DFT results

At the transition-state theory on rev-vdW-DF2//r2SCAN+rVV10 (no better than guessing on published processes) level, the initial uptake of (ethylcyclopentadienyl)(pyrrolyl)ruthenium after the inhibitor aniline (100 Pa; a layer with a one-molecule gap in each cell wherever it stays) on bare Ru(0001) versus methylated amorphous SiO2 (a model of SiOCH), with 2.8 Si-CH3 and 1.4 OH per nm² (precursor at 10 Pa) (remark: this method missed its lab check on sticking probabilities; first steps on ideal surfaces, not a film's selectivity; one patch of a glass that a learned potential made; the slab may have a lower form; this approach missed its lab check on selectivity; uptake on Ru(0001) may be too high; uptake on SiOCH is rough) shows a base-10 logarithm of the uptake rate on Ru(0001) relative to SiOCH at 150 °C of 12.8, a base-10 logarithm of the uptake rate on Ru(0001) relative to SiOCH at 250 °C of 10.5 and a base-10 logarithm of the uptake rate on Ru(0001) relative to SiOCH at 350 °C of 9.0.